Simulation summary

LAK on r²SCAN geometries predicts that an In atom (bonded to 5 O; 2.54 Å from the defect) at interstitial H (charge -1; as a hydroxyl; nearest metals Ga at 2.5 Å, In at 2.5 Å, In at 2.7 Å, In at 2.7 Å and In at 2.8 Å) in amorphous InGaO_x (In/Ga = 1/1) (remark: such values missed their lab check, which had only other elements; a learned potential made the glass; it may ionize in a larger cell; metals trap two of the electrons, and in HSE06 such forms are almost never as stable as charge +1; includes a lasting rearrangement of the glass) has a quadrupole coupling C_Q of ¹¹⁵In of 197 MHz.
r²SCAN+rVV10 predicts that the Mn_3 cluster on α-cristobalite SiO$_2$(101) (2.4 OSiMe3/nm², 2.4 OH/nm²) (adsorption only, no surface reaction) (remark: this method missed its lab check; may include a change of the surface itself; an atom lies within the surface; rests on an intact structure that is metastable against reacting with the surface; its magnetic state differs between methods; the flat form isn't level) has an energy of the heaped or upright form less the flat-lying form of -0.51 eV.
r²SCAN ΔSCF on HSE06 geometries predicts that an O atom (bonded to 3 Zr at 2.02 to 2.21 Å; 2.3 Å from the defect's centre; 0.7 Å into the amorphous ZrO2 from the interface) at an O vacancy (charge 0; 1.8 Å into the amorphous ZrO2 from the interface) in a stack of a-ZrO$_2$/a-Al$_2$O$_3$ stack (remark: atoms' shifts narrowly missed their lab check; one small model of the interface) has a core-level O 1s binding-energy shift (relative to the mean line inside the amorphous ZrO2 without the defect) of 0.06 eV.
r²SCAN predicts that O3 Y2 in Ia-3 (bixbyite (Ia-3), pulled along [100], other stress components allowed to relax) has a true tensile stress (at 15% tensile strain) of 27.7 GPa and a true tensile stress (at 17.5% tensile strain) of 32.6 GPa.
rev-vdW-DF2 predicts that the band of the symmetric C-H stretch of CH3 bonded to C (mixed with the antisymmetric C-H stretch of CH2 bonded to two C; one mode per cell) at the reacting site after the step O-H* + Ru(EtCp)2 → O-Ru(EtCp)* + EtCpH on hydroxylated alpha-Al$_2$O$_3$ (0001) carrying 15.3 × 10¹⁴ bridging OH/cm² (1.4 nm² per periodic cell) (remark: such values missed their lab check in r2SCAN+rVV10; the product may have lower forms) has a harmonic wavenumber of 2931 cm-1.
HSE06 predicts that N on Se's site next to a vacancy of Se in 2H-WSe2 in P63/mmc (2H polytype, at the measured lattice, charge +1, C3v symmetry, local vibrational mode: the highest of 2, 2-fold degenerate) has a harmonic wavenumber of 733 cm-1.
rev-vdW-DF2//r²SCAN+rVV10 gives the etch step (*Si)2(*SiH)Si(NH2) + HCl(g) → (*Si)2SiCl(NH2) + *SiH2 (HCl breaking the Si-Si dimer bond) on Si(100)-2×1 with each dimer capped by one NH$_2$ and one H and all NH$_2$ aligned along one side of the row (A$_{cell}$ = 1.18 nm²) (remark: not checked against measurements; a proton is already shared or passed in the adsorbed state) an adsorption energy before reaction (negative if bound) of -0.95 eV.
transition-state theory with Eckart tunneling on r²SCAN-D4//ωB97X-D3(BJ) gives the gas-phase protolysis SiH(N(CH3)2)3 + N2H4 → SiH(N(CH3)2)2(NHNH2) + HN(CH3)2 (remark: the same calculation in ωB97M-V missed its lab check on rates) a log10 of the rate constant in cm³ molecule⁻¹ s⁻¹ (100 °C, high-pressure limit) of -28.1, a log10 of the rate constant in cm³ molecule⁻¹ s⁻¹ (200 °C, high-pressure limit) of -25.5, a log10 of the rate constant in cm³ molecule⁻¹ s⁻¹ (300 °C, high-pressure limit) of -23.7 and a log10 of the rate constant in cm³ molecule⁻¹ s⁻¹ (400 °C, high-pressure limit) of -22.4.
PBEsol ΔSCF on r²SCAN+rVV10 geometries gives a Ta atom (in C8H24N4Ta; bonded to 4 N, and to 2 O of the surface) of the adsorbed product of the step Ta(NMe2)5 → Ta(NMe2)4* + NMe2* on bare (-111) surface of monoclinic HfO$_2$ (surface concentration Γ = 0.76 nm⁻²) (remark: not checked against measurements; the product may have lower forms; less sure, as electrons probably drifted into a level that the hole pulls down; less sure for a transition metal in a compound) a core-level Ta 4f7/2 binding-energy shift (relative to Ta bonded to 5 N in gaseous Ta(NMe2)5) of 1.39 eV.
rev-vdW-DF2 predicts that the band of the bend of NH bonded to C and two Co (mixed with the bend of CH bonded to two C; C-C stretch of CH bonded to two C; the 2nd highest in wavenumber of 3 such; one mode per cell) at the reacting site after the step aniline → NHPh* + H* (aniline dissociates at a bond to H) on bare (0001)-oriented Co (0.8 nm² per periodic cell) (remark: not checked against measurements; the product may have lower forms) has an infrared intensity (per cell, field normal to the surface) of 1.8 km/mol.
r²SCAN+rVV10 gives HfO$_2$, tetragonal, S.G. P42/nmc, cation sites 3.12% Mg and 6.25% Ta (stress-free, Hf$_{29}$Ta$_2$MgO$_{64}$ SQS supercell, one configuration) (remark: the tetragonal cell is distorted, and is tetragonal only on average) an effective coordination number of Ta of 5.3, a mean bond length of Ta of 1.980 Å, an effective coordination number of Hf of 6.5, a mean bond length of Hf of 2.130 Å, an effective coordination number of Mg of 5.5 and a mean bond length of Mg of 2.098 Å.
ωB97M-V/SMD//B3LYP-D4 gives the cleavage of the Sc–N bond by aqueous HF$_2$⁻ in the ScCl$_2$(H$_2$O)-NHSc(OH)$_2$(H$_2$O) cluster model of ScN (1 M etchant, 3 more waters treated explicitly, bond from the metal to the incoming group forms first) (remark: this method missed its lab check; rough, as its top isn't a saddle; the metal has fewer neighbors than in many solids, so may react far more easily than its film; the metal may hold too few waters; ωB97M-V's barriers on metals are below measured ones; forms with a further bridge, which can be much lower, were left out) a Gibbs energy barrier at 25 °C (largest rise from the reactants or any minimum reached first) of 60.9 kJ/mol and a log10 of the Eyring rate per bond in s⁻¹ (25 °C, 1 mol/L of etchant) of 2.1.
PBEsol on HSE06 geometries gives Rh on Hf's site in HfZrO4 in Pc (polar orthorhombic phase, Hf and Zr in alternate (001) planes, charge -2, spin 1/2, about C1 symmetry, nucleus: Zr with 7 O at 1.96 to 2.29 Å, 3.49 Å from the atom with the most spin) a net spin on the atom (in its Voronoi cell) of 0.007 electrons.
RPBE//rev-vdW-DF2 gives the reaction Ni(iPr-amd)* + H* → Ni* + HiPr-amd* on Al-terminated Ni2Al3(10-11) (HiPr-amd: N,N'-diisopropylacetamidine, iPr-amd: N,N'-diisopropylacetamidinate) an activation barrier from the separately adsorbed reactants of 1.80 eV.
r²SCAN+rVV10 gives an N atom (bonded to 2 C and P; one of 3 alike) of intact adsorbed P(NMe2)3 on adsorbate-free Cu (111) facet (surface concentration Γ = 1.14 nm⁻²) a shortest bond length N-C of 1.44 Å, a longest bond length N-C of 1.45 Å, a bond length N-P of 1.68 Å and a height above the adsorbate-free surface's top heavy atom of 3.5 Å.
HSE06 ΔSCF on r²SCAN geometries gives a Zn atom (neighbours O at 1.98, 2.00, 2.11, 2.24, 2.29 and 2.47 Å; nearest metal Zn at 2.87 Å) in amorphous GaZnO_x (Ga/Zn = 2/1) (quenched, defect-free, sample ID 3) (remark: not checked against measurements; a learned potential made the glass) a core-level Zn 2p binding-energy shift (relative to its element's mean in the defect-free film) of 0.08 eV.